First-principles data

PBEsol ΔSCF on r2SCAN+rVV10 geometries run on bare GaAs(110), surface As atom (bonded to 2 Ga, and to O of the adsorbate; 0.2 Å above the adsorbate-free surface's top heavy atom) beside adsorbed atomic O, coverage 0.74 per nm² (remark: its lab check passed, but had no case like this; its calibration, in a metal, may not carry over; a bond of the surface opens) finished: As 3d5/2 binding energy (referenced to the vacuum level of the adsorbate-free surface, calibrated to one measured line) = 46.27 eV